Simulation summary

Compound & Symmetry & Theory & Formation energy per atom [eV atom⁻¹] \\
\hline
Mo$_{2}$O$_{9}$SbTm & C2/c & r²SCAN & -2.40 \\